Computed values

Within DFT (r2SCAN), an aluminum–nitrogen defect pair (Al_{Ga}–N_{i}) in α-GaN (charge +3, C3v symmetry, local vibrational mode: the 6th highest of 6, shared by the defect's Al and N, 2-fold degenerate, in a phonon gap) (remark: its lab check passed, but had no case like this) is found to have an isotope shift of the harmonic wavenumber (¹⁵N in place of ¹⁴N at the defect's N) of -2.1 cm-1. Within r2SCAN+rVV10//rev-vdW-DF2, the reaction N2H4* + Cl* → NH2NH* + HCl* on Ru(0001) precovered with 5.9 Cl per nm² (1.02 nm² cell) (remark: not checked against measurements) is found to have a reaction energy (each species adsorbed separately) of 1.05 eV. Within hybrid DFT (HSE06), a germanium–carbon defect pair (Ge_{C}–C_{i}) in cubic diamond (C) (global-minimum configuration found for each charge state) (remark: the spin is unsure) is found to have a transition level above the valence band top at a hydrostatic volume change of -1.5% (+1/0) of 0.941 eV, a transition level above the valence band top at a hydrostatic volume change of +1.5% (+1/0) of 0.926 eV, a transition level above the valence band top at -2% biaxial strain in the (001) plane in the most favourable orientation (+1/0) of 0.698 eV, a transition level above the valence band top at +2% biaxial strain in the (001) plane in the most favourable orientation (+1/0) of 0.711 eV, a transition level above the valence band top at -1% strain under uniaxial stress along [110] in the most favourable orientation (+1/0) of 0.886 eV and a transition level above the valence band top at +1% strain under uniaxial stress along [110] in the most favourable orientation (+1/0) of 0.860 eV. gaseous MnCp(C2H4)(CO)2 (name: dicarbonyl(cyclopentadienyl)(ethylene)manganese) was studied in PBE0-D3(BJ)//ωB97X-D3(BJ) (remark: not checked against measurements), where its vertical ionization energy equals 7.25 eV and its anion vertical detachment energy (the anion is in loosely held pieces) equals 1.69 eV.